Computed values

With DFT (r2SCAN), we obtain for fluorine interstitial in a-InGaZnO4 (Fermi energy at EC, chemical potential set by ½F2) (remark: a learned potential made the glass; not checked against measurements) a standard deviation of the formation energy over sites, charge state -1 of 0.20 eV.